Simulation summary

| Crystal | Theory | Remark | 0 K thermochemical limit for the reaction [eV] |
|---|---|---|---|
| gas-phase dissociative electron attachment e⁻ + GeH2(iPr) → GeH2 + iPr⁻ | B2GP-PLYP-D3(BJ)//ωB97X-D3(BJ) | not checked against measurements | 2.26 |